## tetragonal magnesium germanium arsenide (MgGeAs2) in I-42d, No. 122
r²SCAN results
density: 4.157 g/cm³
mean distance to the nearest neighbour: 2.482 Å
lattice constant a: 5.957 Å
lattice constant c: 11.11 Å
mean distance from the Mg site to its 4 nearest neighbours: 2.612 Å

## orthorhombic hafnium zirconium niobium nitride (HfZrNbN3) in Imm2, No. 44
GGA-PBEsol results
density: 9.988 g/cm³
mean distance to the nearest neighbour: 2.213 Å
lattice constant a: 3.163 Å
lattice constant b: 4.461 Å
lattice constant c: 9.536 Å
mean distance from the Zr site to its 6 nearest neighbours: 2.256 Å

## tetragonal calcium ruthenium tin oxide (Ca2RuSnO6) in P4/mmm, No. 123
GGA-PBE results
density: 5.154 g/cm³
mean distance to the nearest neighbour: 2.143 Å
lattice constant a: 3.969 Å
lattice constant c: 8.097 Å
mean distance from the Ca site to its 12 nearest neighbours: 2.826 Å

## rhombohedral cobalt platinum silicide (Co3PtSi4) in R3, No. 146
GGA-PBEsol results
density: 8.762 g/cm³
mean distance to the nearest neighbour: 2.343 Å
lattice constant a: 6.350 Å
lattice constant c: 7.883 Å
mean distance from the Pt site to its 13 nearest neighbours: 2.611 Å

## monoclinic lithium indium tungstate (LiInW2O8) in P2, No. 3
GGA-PBEsol results
density: 7.364 g/cm³
mean distance to the nearest neighbour: 1.889 Å
lattice constant a: 4.817 Å
lattice constant b: 5.813 Å
lattice constant c: 4.973 Å
β of the conventional cell: 90.86 °
measured: LiInW2O8 (C2/c): density 7.31 g/cm³ (single crystal)

## Pb3W2O9 in R-3c
DFT-LDA results
density: 10.10 g/cm³
mean distance to the nearest neighbour: 2.029 Å
lattice constant a: 9.779 Å
lattice constant c: 13.50 Å
mean distance from the Pb site to its 12 nearest neighbours: 2.826 Å

## trigonal indium aluminum phosphide (In2AlP3) in P3m1, No. 156
GGA-PBEsol results
density: 4.090 g/cm³
mean distance to the nearest neighbour: 2.450 Å
lattice constant a: 4.058 Å
lattice constant c: 9.949 Å
mean distance from the P site to its 4 nearest neighbours: 2.487 Å

## rhombohedral MnP2FeO6 in R3, No. 146
GGA-PBE results
density: 2.872 g/cm³
mean distance to the nearest neighbour: 1.656 Å
lattice constant a: 5.621 Å
lattice constant c: 17.04 Å
mean distance from the P site to its 3 nearest neighbours: 1.585 Å

## cubic silver chloride (AgCl) in Pm-3m, No. 221
GGA-PBE results
density: 5.909 g/cm³
mean distance to the nearest neighbour: 2.969 Å
lattice constant a: 3.428 Å
shortest distance from Ag to another atom: 2.969 Å
measured: AgCl (Fm-3m): density 5.56 g/cm³ (single crystal, 293 K)

## monoclinic In6As5Sb in Cm, No. 8
GGA-PBEsol results
density: 5.606 g/cm³
mean distance to the nearest neighbour: 2.648 Å
lattice constant a: 22.58 Å
lattice constant b: 4.353 Å
lattice constant c: 7.145 Å
β of the conventional cell: 90.02 °

## cubic intermetallic Li3Na in Fm-3m, No. 225
GGA-PBEsol results
density: 0.751 g/cm³
mean distance to the nearest neighbour: 3.156 Å
lattice constant a: 7.289 Å
mean distance from the Na site to its 8 nearest neighbours: 3.156 Å

## rhombohedral barium indium aluminum oxide (BaInAlO4) in R3m, No. 160
GGA-PBEsol results
density: 5.761 g/cm³
mean distance to the nearest neighbour: 2.048 Å
lattice constant a: 3.461 Å
lattice constant c: 28.60 Å
mean distance from the Ba site to its 4 nearest neighbours: 2.427 Å

## orthorhombic vanadium titanium silicide (VTi3Si4) in Pmmm, No. 47
GGA-PBEsol results
density: 4.628 g/cm³
mean distance to the nearest neighbour: 2.556 Å
lattice constant a: 3.501 Å
lattice constant b: 4.181 Å
lattice constant c: 7.523 Å
mean distance from the V site to its 12 nearest neighbours: 2.686 Å

## orthorhombic tin gallium oxide (SnGa2O4) in Ama2, No. 40
GGA-PBEsol results
density: 5.164 g/cm³
mean distance to the nearest neighbour: 1.885 Å
lattice constant a: 8.441 Å
lattice constant b: 9.488 Å
lattice constant c: 5.174 Å
mean distance from the Sn site to its 3 nearest neighbours: 2.208 Å

## trigonal intermetallic CoAuSn2 in P-3m1, No. 164
GGA-PBEsol results
density: 10.82 g/cm³
mean distance to the nearest neighbour: 2.605 Å
lattice constant a: 4.066 Å
lattice constant c: 5.286 Å
mean distance from the Au site to its 8 nearest neighbours: 2.769 Å

## rhombohedral Cs4AsF in R-3m, No. 166
GGA-PBEsol results
density: 4.439 g/cm³
mean distance to the nearest neighbour: 3.105 Å
lattice constant a: 6.327 Å
lattice constant c: 20.25 Å
mean distance from the Cs site to its first shell of neighbours: 3.566 Å

## hexagonal sodium lithium barium antimonide (NaLiBa2Sb2) in P-62m, No. 189
GGA-PBE results
density: 4.411 g/cm³
mean distance to the nearest neighbour: 3.297 Å
lattice constant a: 8.427 Å
lattice constant c: 10.06 Å
mean distance from the Sb site to its 9 nearest neighbours: 3.423 Å

## trigonal selenium in P3121, No. 152
GGA-PBE results
density: 4.532 g/cm³
mean distance to the nearest neighbour: 2.407 Å
lattice constant c: 5.056 Å
mean distance from the Se site to its 2 nearest neighbours: 2.407 Å
measured: density 4.82 g/cm³ (hexagonal-rhombohedral (grey, metallic)), a = 4.36, c = 4.96 Å (γ)

## rhombohedral hafnium tin sulfide (HfSnS4) in R-3m, No. 166
GGA-PBE results
density: 5.304 g/cm³
mean distance to the nearest neighbour: 2.661 Å
lattice constant a: 4.451 Å
lattice constant c: 23.29 Å
mean distance from the S site to its 10 nearest neighbours: 3.074 Å

## monoclinic CTe3Se in Cm, No. 8
rev-vdW-DF2 results
density: 6.144 g/cm³
mean distance to the nearest neighbour: 2.423 Å
lattice constant a: 13.58 Å
lattice constant b: 3.581 Å
lattice constant c: 11.01 Å
β of the conventional cell: 107.0 °

## monoclinic lutetium gallium aluminum oxide (Lu2GaAlO6) in Cm, No. 8
GGA-PBEsol results
density: 7.272 g/cm³
mean distance to the nearest neighbour: 1.876 Å
lattice constant a: 12.95 Å
lattice constant b: 3.250 Å
lattice constant c: 5.991 Å
β of the conventional cell: 100.6 °

## rhombohedral sodium vanadium chloride (Na2V3Cl8) in R-3m, No. 166
GGA-PBE results
remark: not the ground state
density: 2.587 g/cm³
mean distance to the nearest neighbour: 2.548 Å
lattice constant a: 7.414 Å
lattice constant c: 19.52 Å
mean distance from the V site to its 6 nearest neighbours: 2.499 Å

## hexagonal SbVAs2Cl2 in P-6m2, No. 187
PBE+D3(BJ) results
density: 4.784 g/cm³
mean distance to the nearest neighbour: 2.673 Å
lattice constant a: 3.582 Å
lattice constant c: 12.29 Å
mean distance from the Cl site to its 3 nearest neighbours: 2.904 Å

## cubic platinum cobalt silicide (PtCoSi) in F-43m, No. 216
GGA-PBEsol results
density: 11.49 g/cm³
mean distance to the nearest neighbour: 2.365 Å
lattice constant a: 5.463 Å
mean distance from the Co site to its 4 nearest neighbours: 2.365 Å

## monoclinic Sn8Se7Te in C2/m, No. 12
r²SCAN results
density: 6.069 g/cm³
mean distance to the nearest neighbour: 3.003 Å
lattice constant a: 14.85 Å
lattice constant b: 8.564 Å
lattice constant c: 7.437 Å
β of the conventional cell: 109.4 °

## cubic intermetallic CoTi2 in Fm-3m, No. 225
GGA-PBEsol results
density: 5.501 g/cm³
mean distance to the nearest neighbour: 2.475 Å
lattice constant a: 5.716 Å
mean distance from the Ti site to its 4 nearest neighbours: 2.475 Å

## Fe6AlSbN2 in Fm-3m
GGA-PBE results
density: 7.421 g/cm³
mean distance to the nearest neighbour: 2.087 Å
lattice constant a: 7.709 Å
mean distance from the Sb site to its 8 nearest neighbours: 2.725 Å

## CdCl2-type cobalt chloride
rev-vdW-DF2 results
density: 3.604 g/cm³
mean distance to the nearest neighbour: 2.415 Å
lattice constant a: 3.478 Å
lattice constant c: 17.14 Å
mean distance from the Co site to its 6 nearest neighbours: 2.415 Å
measured: density 3.367 g/cm³ (C19), a = 3.544 Å (CdCl2 type)

## hexagonal Al2B2N3As in P-6m2, No. 187
rVV10 results
density: 2.437 g/cm³
mean distance to the nearest neighbour: 1.910 Å
lattice constant a: 3.308 Å
lattice constant c: 13.84 Å
mean distance from the As site to its 3 nearest neighbours: 1.910 Å

## Au2AgSn in P-6m2
GGA-PBEsol results
density: 12.15 g/cm³
lattice constant a: 4.200 Å
mean distance from the Ag site to its 6 nearest neighbours: 2.785 Å

## cubic titanium dioxide (TiO2) in Fd-3m, No. 227, (110)-plane biaxial strain: -2.25%
GGA-PBEsol results
density: 1.855 g/cm³
mean distance to the nearest neighbour: 1.797 Å
shortest distance from O to its first shell of neighbours: 1.792 Å
longest distance from O to its first shell of neighbours: 1.806 Å
strain normal to the (110) plane: 3.055 %
measured: unstrained TiO2 (phase not stated): density 4.2 g/cm³ (300 K)

## orthorhombic intermetallic Fe2CoCu in Pmmm, No. 47
GGA-PBEsol results
density: 8.863 g/cm³
mean distance to the nearest neighbour: 2.438 Å
lattice constant a: 2.487 Å
lattice constant b: 3.555 Å
lattice constant c: 4.963 Å
mean distance from the Cu site to its 12 nearest neighbours: 2.508 Å